| Crystal | Symmetry | Theory | Dense-line contrast of the mask [%] | Mask-induced best-focus difference between two pitches [nm] |
|---|---|---|---|---|
| Rh13Ag3In14 | P4/mmm | Meep, on r²SCAN | 98.3 | 6.0 |
| ReRu2Al3Ge2 | P4/mmm | Meep, on r²SCAN | 94.6 | 5.1 |
| LuMgPt2Bi2 | P-4m2 | Meep, on r²SCAN+rVV10 | 94.4 | 7.0 |
| Co5Pt2 | C2/m | Meep, on r²SCAN | 94.3 | 11.2 |
| W4Al3B4 | Immm | Meep, on r²SCAN+rVV10 | 95.2 | 4.8 |
| Ta4WAs5 | I41 | Meep, on r²SCAN | 95.0 | 5.6 |
| La3AlO | Pm-3m | Meep, on r²SCAN+rVV10 | 93.8 | 13.9 |
| MnOsAl3 | I4mm | Meep, on r²SCAN | 95.2 | 5.2 |
| GaGe2Bi | I-42d | Meep, on r²SCAN+rVV10 | 92.1 | 15.1 |
| Ta3WNi4B4 | Pm | Meep, on r²SCAN | 95.8 | 5.4 |
| W2FeB2 | P4/mbm | Meep, on r²SCAN | 95.2 | 6.2 |
| TaWRe2 | Fm-3m | Meep, on r²SCAN | 90.7 | 8.8 |
| Co2AlSi2 | P-4c2 | Meep, on r²SCAN | 91.4 | 9.3 |
| NiWN2 | P63/mmc | Meep, on r²SCAN | 97.7 | 5.8 |
| HfIr | Cmcm | Meep, on r²SCAN | 93.1 | 6.5 |
| HfTaAs2 | P-6m2 | Meep, on r²SCAN | 94.5 | 5.3 |